Calculations on monoclinic Cd5ZnSeS3Te2 [Cm] (-1% biaxial strain in the (010) plane) with PET-OMAD-S (machine-learned potential) (remark: without LO-TO splitting) yield a highest-frequency Γ mode without LO–TO splitting of 295 cm^-1.
Calculations on tetragonal SrRuGe3 [I4mm] with DFT (PBEsol) (remark: without LO-TO splitting) yield a highest-frequency Γ mode without LO–TO splitting of 262 cm^-1.
Calculations on orthorhombic Sc3Hf2AlRh6 [Immm] (-3.6% biaxial strain in the (010) plane, other dimensions held) with DFT (PBEsol) (remark: without LO-TO splitting) yield a highest-frequency Γ mode without LO–TO splitting of 319 cm^-1.
Calculations on rhombohedral RbBaSrO6I [R3] with r2SCAN meta-GGA (remark: without LO-TO splitting) yield a highest-frequency Γ mode without LO–TO splitting of 695 cm^-1.
With DFT (PBEsol), we obtain for CdHg3STe3 [R3m] (remark: without LO-TO splitting) a highest-frequency Γ mode without LO–TO splitting of 243 cm^-1.
Calculations on Cu2InAlSe4 [I-4] (+0.75% biaxial strain in the (001) plane) with DFT (PBEsol) (remark: without LO-TO splitting) yield a highest-frequency Γ mode without LO–TO splitting of 336 cm^-1.
Calculations on hexagonal MgZn2S3 [P63mc] with r2SCAN meta-GGA (remark: without LO-TO splitting) yield a highest-frequency Γ mode without LO–TO splitting of 416 cm^-1.
Calculations on cubic CaAlF6 [Fm-3m] (+1.5% uniaxial strain along [111]) with DFT (PBEsol) (remark: without LO-TO splitting) yield a highest-frequency Γ mode without LO–TO splitting of 581 cm^-1.
With r2SCAN meta-GGA, we obtain for monoclinic AgCuGa2Te3S [Cm] (+3% biaxial strain in the (001) plane, other dimensions held) (remark: without LO-TO splitting) a highest-frequency Γ mode without LO–TO splitting of 271 cm^-1.
Calculations on tetragonal GaAl4Sb5 [I-4] with DFT (PBEsol) (remark: without LO-TO splitting) yield a highest-frequency Γ mode without LO–TO splitting of 310 cm^-1.
With r2SCAN meta-GGA, we obtain for AuRhO2 [P63/mmc] (remark: without LO-TO splitting) a highest-frequency Γ mode without LO–TO splitting of 645 cm^-1.
With r2SCAN meta-GGA, we obtain for Ta2CrIr [P4/mmm] (at 8 GPa) (remark: without LO-TO splitting) a highest-frequency Γ mode without LO–TO splitting of 294 cm^-1.
With GFN1-xTB (tight binding), we obtain for SiGe3 [R3m] (+3% biaxial strain in the (0001) plane, other dimensions held) (remark: without LO-TO splitting) a highest-frequency Γ mode without LO–TO splitting of 293 cm^-1.
Calculations on tetragonal ScZrGa [P4/nmm] with SevenNet-l3i5 (machine-learned potential) (remark: doubtful: it relaxed to a cell whose proportions differ from the given one's by over 8%; without LO-TO splitting) yield a highest-frequency Γ mode without LO–TO splitting of 183 cm^-1.
Calculations on tetragonal NaBTiO4 [I-4] with HSE06 hybrid DFT (remark: without LO-TO splitting) yield a highest-frequency Γ mode without LO–TO splitting of 1000 cm^-1.
Calculations on tetragonal Cu2CdI4 [P-42m] with GFN1-xTB (tight binding) (remark: without LO-TO splitting) yield a highest-frequency Γ mode without LO–TO splitting of 185 cm^-1.
With MACE-MPA-0 (machine-learned potential), we obtain for MgAuAl4 [C2/m] (remark: without LO-TO splitting) a highest-frequency Γ mode without LO–TO splitting of 276 cm^-1.
Calculations on BaSrCu3O5 [Amm2] (-2% biaxial strain in the (001) plane) with r2SCAN meta-GGA (remark: without LO-TO splitting) yield a highest-frequency Γ mode without LO–TO splitting of 578 cm^-1.
Calculations on hexagonal TiCoGe [P-62m] (+3.6% biaxial strain in the (0001) plane, other dimensions held) with PET-OMat-S (machine-learned potential) (remark: without LO-TO splitting) yield a highest-frequency Γ mode without LO–TO splitting of 264 cm^-1.
Calculations on rhombohedral Pb3SnSe4 [R-3m] with GFN1-xTB (tight binding) (remark: without LO-TO splitting) yield a highest-frequency Γ mode without LO–TO splitting of 202 cm^-1.
Calculations on tetragonal Tl2NiBr5 [I4mm] with r2SCAN meta-GGA (remark: without LO-TO splitting) yield a highest-frequency Γ mode without LO–TO splitting of 275 cm^-1.
With r2SCAN meta-GGA, we obtain for trigonal TlMgScCl6 [P312] (remark: without LO-TO splitting) a highest-frequency Γ mode without LO–TO splitting of 332 cm^-1.
With DFT-LDA, we obtain for tetragonal Al4PN2Sb [P-4m2] (remark: without LO-TO splitting) a highest-frequency Γ mode without LO–TO splitting of 659 cm^-1.
With PET-OMat-S (machine-learned potential), we obtain for orthorhombic CdHgZn2Te4 [Amm2] (remark: without LO-TO splitting) a highest-frequency Γ mode without LO–TO splitting of 161 cm^-1.